Within r2SCAN meta-GGA, the recoil ejection of F from the surface of reconstructed amorphous SiO2 with free OH, plus 0.7 HF per nm² (kick along the outward normal to the F atom, which has 1 F-Si bond to the surface and is outermost, 1.45 nm² cell at 0 K) (remark: a learned potential made the glass) is found to have a r(F–Si) of the bond to the substrate prior to the kick of 1.58 angstrom, a pre-recoil Bader charge QB of the F that receives the kick of -0.84 e and a mean partial charge from Bader analysis on the silicon attached to it before momentum transfer of 3.24 e.